Calculated properties

Formula	Space group	Case	Theory	Remark	Result
α-cristobalite SiO<sub>2</sub>(101) terminated by 4.9 non-geminal single silanol groups per nm²	-	reaction Hf-O-H* + AlMe3 → Hf-O-AlMe2* + CH4 (next cycle's ligand exchange; following O-H* + HfCl4 → O-HfCl3* + HCl and then O-HfCl3* + H2O → O-HfCl2(OH)* + HCl and then O-HfCl2(OH)* + H2O → O-HfCl(OH)2* + HCl and then O-HfCl(OH)2* + H2O → O-Hf(OH)3* + HCl; the grafted Hf is bonded to one O and one OH of the surface), slab model with a 1.63 nm² lateral cell	transition-state theory on RPBE//r2SCAN+rVV10	r2SCAN+rVV10 missed its lab check on barriers	log10 of the rate in s⁻¹ per unoccupied site for gas-phase reactant at 1 Torr crossing the barrier at 400 °C -1.8; lg(k/s⁻¹), adsorbed state → TS, at 100 °C 5.8; lg(k/s⁻¹), adsorbed state → TS, at 200 °C 7.3; lg(k/s⁻¹), adsorbed state → TS, at 300 °C 8.2; lg(k/s⁻¹), adsorbed state → TS, at 400 °C 8.9
clean NiSi(010) facet (space group No. 62 in the Pnma setting, shortest lattice vector b)	-	reaction Ru(tmm)(CO)3 → Ru(tmm)(CO)2* + CO* (Ru(tmm)(CO)3 = tricarbonyl(trimethylenemethane)ruthenium) at a full inhibitor layer of (dimethylamino)trimethylsilane (bound by SiMe3(NMe2) → SiC5H14N* + ½ H2; 0.9 per nm²), 1.13 nm² of surface per supercell	r2SCAN+rVV10	not checked against measurements; the slab has a lower form	TS energy relative to separated reactants -0.90 eV; activation energy from the adsorbed state 0.25 eV; inhibitor-induced shift in transition-state energy (inhibited minus uninhibited surface, each at its best site) 0.58 eV; reaction energy from the separated reactants to the adsorbed products -1.92 eV
(112) twin boundary in monoclinic HfO<sub>2</sub>	-	-	GGA-PBEsol	from thin grains and few k-points, so it can be tenths of an eV off; the two grains' band edges are offset, which narrows the gap; a lower structure may exist	highest occupied state energy referenced to the bulk valence-band maximum -0.03 eV; lowest unoccupied level relative to the bulk CBM 0.18 eV
dissociation of gaseous Sn(SH) into Sn and SH	-	-	PBE0-D3(BJ)//ωB97X-D3(BJ)	not checked against measurements; an atom's spin-orbit lowering may be too small	bond dissociation energy at 0 K 3.02 eV
the reactant complex of the gas-phase ligand exchange Pt(acac)2 + AlH(CH3)2 → PtH(acac) + Al(acac)(CH3)2	-	singlet; acac: acetylacetonate	ωB97M-V//ωB97X-D3(BJ)	not checked against measurements	enthalpy change from the free reactants at 298 K -74.5 kJ/mol
ruthenium	P6<sub>3</sub>/mmc	randomly distributed O interstitials, concentration of 3.1 per 100 host sites, no thermal vibrations, isotropic average	r2SCAN + Kubo-Greenwood on PBEsol geometries	not checked against measurements	residual (zero-temperature) resistivity 18.6 μΩ-cm; ρ<sub>res</sub>/c (c = defect concentration) 6.0 μΩ cm per % of sites
aqueous conversion of [Co(HO2)(H2O)5]⁺ (octahedral, quartet, ligand bound by 1 O, protonated at O) to [Co(HO2)(H2O)4]⁺ (trigonal bipyramidal, quartet, ligand bound by 1 O, protonated at O)	-	balanced by liquid water; ligand, in any protonation state: peroxide	r2SCAN-D4/SMD//B3LYP-D4 with no outer waters	not checked against measurements	change in standard Gibbs free energy at 25 °C 9.0 kJ/mol
silicon	Fd-3m	(111)[11-2] shear with a fixed superimposed hydrostatic pressure of 4 GPa, other stresses relaxed to their hydrostatic values, stress and strain in excess of the hydrostatic preload	r²SCAN	-	true shear stress at a shear strain of 1.4% 0.84 GPa; true shear stress at a shear strain of 3.5% 2.05 GPa; true shear stress at a shear strain of 7% 3.87 GPa; true shear stress at a shear strain of 10.5% 5.36 GPa; true shear stress at a shear strain of 14% 6.46 GPa; true shear stress at a shear strain of 17.5% 7.26 GPa
gas-phase reaction Rh(hfac)(C2H4)2 → Rh(C2H4)2 + hfac	-	hfac: hexafluoroacetylacetonato	CCSD(T)//PBE0-D3(BJ)	not checked against measurements	ΔH<sub>diss</sub>(298 K) of the bond 415.5 kJ/mol
bare, distorted (100) surface of cubic TaN	-	surface Ta atom (bonded to 5 N, and to S of the adsorbate; 0.6 Å below the adsorbate-free surface's top heavy atom; one of 2 alike) beside reacted H2S (split into SH (on Ta) and H (on Ta)), surface concentration Γ = 0.65 nm⁻²	PBEsol ΔSCF on r2SCAN+rVV10 geometries	its lab check passed, but had no case like this; the thin slab distorts; the surface is metastable, as it has a lower form; the slab is probably too thin, so it may be 0.4 eV off; its calibration, in a metal, may not carry over; other products may be lower	binding energy E<sub>b</sub> of the tantalum 4f7/2 level with respect to the Fermi energy after calibration to one experimental line 23.59 eV
aqueous-phase [Sb(OH)<sub>2</sub>(H<sub>2</sub>O)<sub>2</sub>]+	-	disphenoidal geometry, multiplicity 1	ωB97M-V/SMD//B3LYP-D4 with no outer waters	-	intrinsic atomic orbital (IAO) charge of the Sb atom 1.69 e; mean IAO partial charge on the OH ligands -0.52 e; mean q<sub>IAO</sub> per H₂O ligand 0.17 e; q<sub>IAO</sub>(most positive H) 0.442 e
aqueous cleavage of the Si-N bond of SiF3-N(SiH3)2 (a cluster model of silicon nitride) by HO2⁻ (keeping its O-O bond)	-	with 3 extra explicit water molecules and 1 M etchant, via an associative route	LC-ωPBE-D3(BJ)/SMD//B3LYP-D4	this method missed its lab check; no saddle was found, so a constrained structure stands in for it; in ωB97M-V/SMD it lies below a neighboring minimum, so is no barrier from that side	activation free energy from the separated reactants to the first transition state (Si–O bond formation) at 25 °C 21.2 kJ/mol
reduced-density amorphous InGaZnO<sub>4</sub> (ρ = 5.24 g cm⁻³)	-	O atom (bonded to 2 Ga and 1 Zn; 3.88 Å from the defect) at an O vacancy holding one H (charge +1; as H on metal; the missing O was bonded to 2 Ga and 1 Zn; nearest metals Ga at 1.7 Å, Ga at 1.8 Å, Zn at 3.4 Å, Ga at 3.9 Å and In at 3.9 Å)	HSE06 on r2SCAN geometries	such values missed their lab check; a learned potential made the glass	¹⁷O NMR quadrupolar coupling parameter C_Q 5.58 MHz
O-deficient, Ni-doped monoclinic ZrO<sub>2</sub> (P21/c), 9.38% of cation sites holding Ni and 4.69% of O sites empty for charge neutrality	-	stress-free, Zr<sub>29</sub>Ni<sub>3</sub>O<sub>61</sub> SQS supercell, one configuration	r2SCAN+rVV10	not checked against measurements	mean optical dielectric constant 4.82
zinc-blende indium phosphide	-	In-site Ga, defect conc. 1E20/cm³, charge 0	r2SCAN + T-matrix and Boltzmann transport	this method missed its lab check	phonon thermal conductivity at 300 K with the defect's mass mismatch but unchanged force constants 46.1 W/(m·K); lattice thermal conductivity κ<sub>L</sub> at 300 K including only the force-constant perturbation of the defect 49.9 W/(m·K)
K adatom on free-standing monolayer h-BN	-	-	r2SCAN+rVV10	a further charge may be stable	q at E<sub>F</sub> = E<sub>VBM</sub> + E<sub>g</sub>/2 1 e